Simulation summary

Formula & Symmetry & System & Theory & Remark & Quadrupole coupling constant C$_Q$(²⁷Al) [MHz] & net spin within the atom's Voronoi cell [electrons] \\
\hline
wurtzite AlN & P6$_3$mc & germanium–lithium defect pair ($\mathrm{Ge_{Al}}$–$\mathrm{Li_{Al}}$), charge +1, spin 1, about C1 symmetry, nucleus: Al with 4 N at 1.87 to 1.90 Å, 4.62 Å from the atom with the most spin & PBEsol on HSE06 geometries & the ground state is unsure & 4.61 & -0.001 \\
corundum (Al$_2$O$_3$) & - & nitrogen–copper defect pair ($\mathrm{N_{O}}$–$\mathrm{Cu_{i}}$), charge +3, spin 3/2, about C1 symmetry, nucleus: Al with 5 O at 1.78 to 2.03 Å, 1 N at 1.99 Å and 1 Cu at 2.28 Å, 1.99 Å from the atom with the most spin & PBEsol on HSE06 geometries & - & -5.55 & -0.001 \\